YPd₄Cu₂Si (R3̄m) (+0.75% biaxial strain in the (0001) plane) was studied in DFT (r2SCAN), where its density of states within about 0.2 eV of the Fermi energy equals 0.444 states/eV per atom, its E_strained − E_unstrained equals 1.188 meV atom⁻¹ and its average in-plane stress (tensile positive) equals 1.605 GPa.